Computed values

Compound & System & Functional & Remark & Result \\
\hline
a-HfO$_{2}$ slab with 6.7 surface OH per nm² & tetrakis(dimethylamido)hafnium adsorbed on a full inhibitor layer of methanethiol (bound by MeSH + OH* → CH3S* + H2O; 3.3 per nm²), less one molecule per cell,, 1.19 nm² of surface per supercell & rev-vdW-DF2//r2SCAN+rVV10 & not checked against measurements; one patch of a glass that a learned potential made & molecular ΔE$_{ads}$ (negative for binding) -1.10 eV \\
Ni(CH$_{2}$CHCH$_{2}$)$_{2}$* + H* → Ni(CH$_{2}$CHCH$_{2}$)* + CH$_{3}$CHCH$_{2}$* on Si-terminated NiSi$_{2}$(111) & - & rev-vdW-DF2 & the saddle is only one stage's, and another may be higher; DFT didn't follow the whole path & nickel-carbon distance in the activated complex (bond being broken) 2.75 Å; forming C-H bond distance at the TS 1.10 Å; magnitude of the imaginary frequency at the transition state in the rigid-slab approximation 139 1/cm; net Bader charge on the adsorbate in the activated complex -0.95 e; ZPE correction to the forward barrier 0.05 eV \\